Computed values

formula	space group	system	functional	remark	result
HfB2	P6/mmm	AlB2-type structure, in shear on (0001) along [2-1-10], other stresses relaxed	RPBE	-	true shear stress (at 1.4% shear strain) 3.48 GPa; true shear stress (at 3.5% shear strain) 8.63 GPa; true shear stress (at 7% shear strain) 16.8 GPa; true shear stress (at 10.5% shear strain) 24.1 GPa; true shear stress (at 14% shear strain) 30.2 GPa; true shear stress (at 17.5% shear strain) 34.9 GPa
CoSi2	Fm-3m	fluorite-type structure, in shear on (110) along [1-10], other stresses relaxed	DFT (r2SCAN)	past the first instability in r2SCAN	true shear stress (at 21% shear strain) 11.3 GPa; true shear stress (at 24.5% shear strain) 13.3 GPa; true shear stress (at 28% shear strain) 15.3 GPa; true shear stress (at 31.5% shear strain) 18.2 GPa; true shear stress (at 35% shear strain) 21.0 GPa; true shear stress (at 38.5% shear strain) 23.8 GPa
BeTe	F-43m	in shear on (111) along [11-2], other stresses relaxed	DFT (PBEsol)	-	true shear stress (at 1.4% shear strain) 0.47 GPa; true shear stress (at 3.5% shear strain) 1.14 GPa; true shear stress (at 7% shear strain) 2.14 GPa; true shear stress (at 10.5% shear strain) 3.00 GPa; true shear stress (at 14% shear strain) 3.73 GPa; true shear stress (at 17.5% shear strain) 4.32 GPa
Co	Fm-3m	in shear on (111) along [-1-12], other stresses relaxed	DFT (PBEsol)	-	true shear stress (at 1.4% shear strain) 1.31 GPa; true shear stress (at 3.5% shear strain) 3.37 GPa; true shear stress (at 7% shear strain) 6.80 GPa; true shear stress (at 10.5% shear strain) 10.3 GPa; true shear stress (at 14% shear strain) 14.0 GPa